First-principles data

LAK gives Al4P3As (Pmm2) (remark: doubtful) a reciprocal of the direction-averaged inverse hole effective mass of 0.393 mₑ. r2SCAN gives RbTl3Si2Se6 (P1) a reciprocal of the direction-averaged inverse hole effective mass of 1.194 mₑ, a frequency of the highest optical mode at Γ in the computed cell of 457.8 cm-1 and a mixing enthalpy with respect to P-1 Tl2SiSe3 and P-1 Rb2SiSe3 of -5.738 meV per atom. r²SCAN+D3(BJ)-ATM gives Cs3RbBr3I (Amm2) (remark: doubtful) a reciprocal of the direction-averaged inverse hole effective mass of 2.232 mₑ. SOGGA11 predicts that Hf3SnS8 (P2) has a reciprocal of the direction-averaged inverse hole effective mass of 0.504 mₑ. r2SCAN predicts that In2BAs2Sb (Imm2) has a reciprocal of the direction-averaged inverse hole effective mass of 0.062 mₑ. HISS gives SnGe2SiO8 (P-4) (remark: doubtful) a reciprocal of the direction-averaged inverse hole effective mass of 2.356 mₑ. LDA predicts that Cd4SiGeO8 (F-43m) has a reciprocal of the direction-averaged inverse hole effective mass of 1.185 mₑ. LDA gives Zn2SnS2Se (P3m1) a reciprocal of the direction-averaged inverse hole effective mass of 0.259 mₑ. PBEsol predicts that CaMg2Se3 (P-3m1) has a reciprocal of the direction-averaged inverse hole effective mass of 0.383 mₑ, a G_VRH of 38.91 GPa, an E_Hill of 96.19 GPa, a C11 of 110.1 GPa and a C12 of 34.64 GPa. r2SCAN gives Sr2CaMoO6 (C2/m) a reciprocal of the direction-averaged inverse hole effective mass of 3.141 mₑ. vdW-DF3-opt1 predicts that HfPbGe2O8 (Pmmm) has a reciprocal of the direction-averaged inverse hole effective mass of 1.573 mₑ. TM gives NaCu2Ag3Cl6 (C2) a reciprocal of the direction-averaged inverse hole effective mass of 1.498 mₑ. r²SCAN+D3(BJ)-ATM gives Sr2Hf3O8 (C2/m) a reciprocal of the direction-averaged inverse hole effective mass of 2.610 mₑ. PBEsol gives Zn2HfO4 (Imma) a reciprocal of the direction-averaged inverse hole effective mass of 1.437 mₑ, a G_VRH of 57.82 GPa, an E_Hill of 154.6 GPa, a Poisson's ratio (Hill) of 0.337 and a polycrystalline longitudinal elastic wave velocity vl of 5.565 km/s. PBEsol predicts that Mg6CdO7 (I4/mmm) has a reciprocal of the direction-averaged inverse hole effective mass of 0.614 mₑ, a G_VRH of 99.53 GPa, an E_Hill of 246.0 GPa, a C11 of 305.4 GPa and a C12 of 71.45 GPa. AM05 gives Sr2LaNbO6 (C2/m) a reciprocal of the direction-averaged inverse hole effective mass of 3.008 mₑ.